## NbSCl2 (space group C2)
HSE06+D3 results
average of the 2 shortest interatomic distances from the Cl site: 2.466 Å